{"compound": "substrate-free HfO2 film with a thickness of 2 cation layers, cut parallel to the (010) plane of the polar Pca21 crystal", "system": "in-plane variable-cell relaxation, area A taken as cut, bare surfaces, polar axis ∥ [001]", "method": "r2SCAN on r2SCAN+rVV10 geometries", "remark": "not checked against measurements; the film left that phase as it relaxed, and what it became depends on the search", "slab energy in excess of the bulk crystal divided by the total area of both surfaces [J/m2]": 1.829, "energy with respect to the bulk monoclinic (P21/c) phase [meV per cation]": 1564.3, "magnitude of the vacuum-level offset between the two faces [eV]": 0.01}
{"compound": "α-cristobalite SiO2(101) with 4.9 single silanols per nm²", "system": "N atom (in C6H19GaN3; bonded to 2 C and Ga; accepting an H bond from O) of reacted Ga(NMe2)3 (turned into C6H19GaN3 (with H from the slab, on O)), coverage 0.61 per nm²", "method": "HSE06 ΔSCF on r2SCAN+rVV10 geometries", "remark": "not checked against measurements; other products may be lower", "core-level N 1s binding-energy shift (relative to N bonded to 2 C and Ga in gaseous Ga(NMe2)3) [eV]": 0.83}
{"compound": "clean Cu(111)", "system": "band of the bend of CH bonded to two C (mixed with the C-C stretch of CH bonded to two C; the highest in wavenumber of 8 such; 2 modes per cell) at the reacting site after the step aniline → NHPh* + H* (aniline dissociates at a bond to H), slab model with a cell area of 0.9 nm²", "method": "rev-vdW-DF2", "remark": "such values missed their lab check in r2SCAN+rVV10; the product may have lower forms", "intensity-weighted harmonic frequency ΣI_iω_i/ΣI_i [cm^-1]": 1445}
{"compound": "amorphous indium gallium zinc oxide with an atomic ratio of In:Ga:Zn = 2:1:2", "system": "O atom (bonded to 2 Ga and 1 Zn; 3.02 Å from the defect) at an O vacancy holding one H (charge +1; as H on metal; the missing O was bonded to 1 In, 1 Ga and 2 Zn; nearest metals Zn at 2.0 Å, Zn at 2.0 Å, Ga at 2.2 Å, In at 2.9 Å and Zn at 3.1 Å)", "method": "r2SCAN", "remark": "such values missed their lab check; a learned potential made the glass; includes a lasting rearrangement of the glass", "¹⁷O quadrupole coupling C_Q (eQV_zz/h) [MHz]": 5.81, "EFG asymmetry parameter η": 0.34}
{"compound": "diamond cubic Si", "system": "vanadium on a lattice site, defect density 1e20 cm-3, -1 charge state, 2 unpaired spins, electron-phonon scattering not included", "method": "r2SCAN + T-matrix and Boltzmann transport", "remark": "this method missed its lab check on dopants that give free carriers; leaves out scattering by the defect's spin or reorientation", "lattice thermal conductivity reduction at 300 K [%]": 48, "thermal resistivity increment ΔW (300 K) [m K/kW]": 5.7}
{"compound": "one added water molecule (whole or as two hydroxyls) in amorphous InGaZnO4 of low density (5.53 g/cm³)", "system": "at a site beside a void where it rests at charge 0 as two hydroxyls, with O bonded to Ga at 1.97 Å, In at 2.15 Å, and O bonded to Ga at 1.93 Å, In at 2.16 Å, Fermi level at the conduction band minimum, against water vapour", "method": "r2SCAN", "remark": "a learned potential made the glass; not checked against measurements, and a related check on crystals missed; without dispersion; one site in one model", "energy required to form the defect in charge state 0 [eV]": -0.95}
{"compound": "step CH3CH2OH* + F* → CH3CH2O* + HF* on Mo(110) with a preadsorbed F coverage of 10.7 nm⁻²", "system": "periodic surface cell of 1.12 square nanometres", "method": "harmonic transition-state theory on RPBE//rev-vdW-DF2", "remark": "the layer rearranges into a higher form than its reference, and a lower one may exist; the layer has a lower arrangement that the search missed", "base-10 logarithm of the per-site forward rate constant in s⁻¹ at 200 °C and unit coverages": 4.3, "base-10 logarithm of the per-site forward rate constant in s⁻¹ at 300 °C and unit coverages": 6.0, "base-10 logarithm of the per-site forward rate constant in s⁻¹ at 400 °C and unit coverages": 7.2}
{"compound": "elementary step *CH3Cl → *CH3 + *Cl on the Ni/Si-terminated (010) facet of NiSi in the cell setting with b < a < c", "method": "harmonic transition-state theory on optB88-vdW//rev-vdW-DF2", "remark": "the same calculation in rev-vdW-DF2 missed its lab check on barriers", "log₁₀ of the forward rate constant k_f (s⁻¹) at 200 °C": 7.3, "log₁₀ of the forward rate constant k_f (s⁻¹) at 300 °C": 8.5, "log₁₀ of the forward rate constant k_f (s⁻¹) at 400 °C": 9.3, "log₁₀(k_−1/s⁻¹), reverse step, per site with θ = 1 for each reacting adsorbate, T = 300 °C": -8.8, "base-10 logarithm of the reactive sticking coefficient at 300 °C": -3.2}